Computed values

Within RPBE//rev-vdW-DF2, cyclo[C(CCH₂)CHCH(O)CHCHCH]* → cyclo[C(CCH)CHCH(O)CHCHCH]* + H* on Mo(111) is found to have an energy barrier for the surface reaction from the adsorbed initial state of 0.54 eV. Rh(CO)₂* dissociation into Rh(CO)* and CO* on Rh(211) was studied in rev-vdW-DF2 (remark: this method missed its lab check), where its energy barrier for the surface reaction from the adsorbed initial state equals 0.19 eV. Within optB88-vdW//rev-vdW-DF2, cleavage of hydrogen from surface-bound CH₂CH, with C₂H₂ and H both staying adsorbed, on C54-TiSi₂(111) terminated by silicon (remark: the same calculation in rev-vdW-DF2 missed its lab check) is found to have an energy barrier for the surface reaction from the adsorbed initial state of 0.68 eV. Within rev-vdW-DF2, the reaction SiH2F* → SiHF* + H* on Si-terminated hexagonal MoSi2(10-11) (remark: this method missed its lab check; the surface itself rearranges; a pose with a barely broken bond is lower) is found to have an energy barrier for the surface reaction from the adsorbed initial state of 0.02 eV. Within rev-vdW-DF2, the reaction N2O* → NO* + N* on Cu(111) (remark: this method missed its lab check) is found to have an energy barrier for the surface reaction from the adsorbed initial state of 1.39 eV and a TS energy vs. gas-phase reactant of 1.24 eV. CH₃CHCH(a) → CH₃CCH(a) + H(a) on the Ru(101̄5) facet was studied in rev-vdW-DF2 (remark: this method missed its lab check), where its energy barrier for the surface reaction from the adsorbed initial state equals 0.14 eV. Within rev-vdW-DF2, the surface reaction SiHF₂_ads → SiHF_ads + F_ads on NiSi(010) terminated by both Ni and Si atoms (axis convention b < a < c) (remark: this method missed its lab check) is found to have an energy barrier for the surface reaction from the adsorbed initial state of 0.17 eV. Within r²SCAN+rVV10//rev-vdW-DF2, the elementary step CH₂NH* → CH₂* + NH* on HfN(100) with mixed Hf/N termination (remark: the same calculation in rev-vdW-DF2 missed its lab check; the program warned about an electronic state) is found to have an energy barrier for the surface reaction from the adsorbed initial state of 1.33 eV and a TS energy vs. gas-phase reactant of -1.12 eV.